Compound  System  Method  Quadrupole coupling eQVzz/h of ⁶⁷Zn [MHz]  Field-gradient asymmetry η  Net spin on the atom (in its Voronoi cell) [electrons]  Net s spin on the atom (in its PAW sphere) [electrons]  Net p spin on the atom (in its PAW sphere) [electrons]  Net d spin on the atom (in its PAW sphere) [electrons]
B4 zinc monoxide  vacancy–silicon defect pair (V_Zn–Si_Zn), charge +2, spin 1, about Cs symmetry, nucleus: Zn with 4 O at 1.94 to 2.00 Å, 2.0 Å from the atom with the most spin, mean of 2 alike, the higher in isotropic coupling's size of 2 such  HSE06  16.9  0.23  0.007  -0.005  -0.006  0.018